DFT results

Ti4Ta2O13 in Ima2 by r²SCANh, of the electrons alone, at long wavelengths → refractive index 2.504, birefringence 0.143
Mg5ZrTa2N8 in P-1 by r²SCAN, of the electrons alone, at long wavelengths → refractive index 2.784, birefringence 0.271
Rb2HfO3 in Cmc21 by r²SCAN, of the electrons alone, at long wavelengths → refractive index 1.617, birefringence 0.008
B22P3S4 in P-3m1 by r²SCAN, of the electrons alone, at long wavelengths → refractive index 2.498, birefringence 0.342
CaBiFeTiO6 in R3 by HSE06, on the structure from r²SCAN+U, of the electrons alone, at long wavelengths → refractive index 2.384, birefringence 0.165
Lu4Be3O9 in P21/c by r²SCAN0, of the electrons alone, at long wavelengths → refractive index 1.787, birefringence 0.039
NbVO5 in P21/c by r²SCAN+U, of the electrons alone, at long wavelengths → refractive index 2.207, birefringence 0.055
Mg2Zn3Ti5O15 in Cc by r²SCAN+U, of the electrons alone, at long wavelengths → refractive index 2.265, birefringence 0.114
SiO2 in Ia-3d by PBEsol, of the electrons alone, at long wavelengths → refractive index 1.514, birefringence 0.000; vs observed: SiO2 (quartz (amethyst), P3121): size of the birefringence 0.009 (single crystal); SiO2 (quartz, P3121): refractive index 1.553 (at 589.3 nm, 293 K)
BaBiScHfS6 in Pc by HSEsol, of the electrons alone, at long wavelengths → refractive index 2.867, birefringence 0.105
Li5Nb5WO18 in P1 by r²SCANh, of the electrons alone, at long wavelengths → refractive index 1.985, birefringence 0.390
Ga4Al6BiSb7As2 in P1 by r²SCANh, of the electrons alone, at long wavelengths → refractive index 3.340, birefringence 0.016
Hg8Mo3O13 in P2/c by r²SCAN, of the electrons alone, at long wavelengths → refractive index 2.522, birefringence 0.717
eskolaite (Cr2O3) by HSE06, on the structure from r²SCAN+U, of the electrons alone, at long wavelengths → refractive index 2.293, birefringence 0.039; vs observed: refractive index 2.5 (at 671 nm)
Mn5Ti4O18 in P-1 by PBEsol+U, of the electrons alone, at long wavelengths → refractive index 2.843, birefringence 0.501
YTiRuO6 in C2/m by HSE06, of the electrons alone, at long wavelengths → refractive index 2.307, birefringence 0.408
FeTi2TaO8 in Cmmm by PBEsol+U, on the structure from r²SCAN+U, of the electrons alone, at long wavelengths → refractive index 2.712, birefringence 0.206
Gd2O3 in C2/m by HSE06, on the structure from r²SCAN, of the electrons alone, at long wavelengths → refractive index 2.022, birefringence 0.053; vs observed: Gd2O3 (Ia-3): refractive index 1.82 (at 5000 nm)
FeB2O4 in I-4 by HSE06, of the electrons alone, at long wavelengths → refractive index 1.830, birefringence 0.074
Mg7BeSi16O40 in P2 by r²SCAN, of the electrons alone, at long wavelengths → refractive index 1.489, birefringence 0.031
orthorhombic CaBi4Ti4O15 by HSE06, of the electrons alone, at long wavelengths → refractive index 2.334, birefringence 0.076
Fe2MoO6 in Pbcn by PBEsol+U, on the structure from r²SCAN+U, of the electrons alone, at long wavelengths → refractive index 3.070, birefringence 0.197
CuAlGeSiN4 in Pc by r²SCAN, of the electrons alone, at long wavelengths → refractive index 2.315, birefringence 0.018
Lu2GeO5 in Pnnm by r²SCANh, of the electrons alone, at long wavelengths → refractive index 1.727, birefringence 0.042
ZrMo8O26 in P-1 by r²SCAN, of the electrons alone, at long wavelengths → refractive index 2.245, birefringence 0.339
La2YTa2NbO12 in C2/c by HSEsol, of the electrons alone, at long wavelengths → refractive index 2.051, birefringence 0.107
CaCrP2O7 in P21/c by PBEsol+U, of the electrons alone, at long wavelengths → refractive index 1.732, birefringence 0.022
Zr3TiNb4O12N4 in P1 by HSE06, of the electrons alone, at long wavelengths → refractive index 2.539, birefringence 0.211
Hf2TiO6 in Pca21 by r²SCANh, of the electrons alone, at long wavelengths → refractive index 2.207, birefringence 0.120
Cu3Co2AlO6 in P-3m1 by r²SCAN+U, of the electrons alone, at long wavelengths → refractive index 2.597, birefringence 0.328
BaLaNiNbO6 in P21/m by HSE06, on the structure from r²SCAN+U, of the electrons alone, at long wavelengths → refractive index 2.164, birefringence 0.078
RbYHf2O6 in P2/m by r²SCAN0, of the electrons alone, at long wavelengths → refractive index 1.693, birefringence 0.129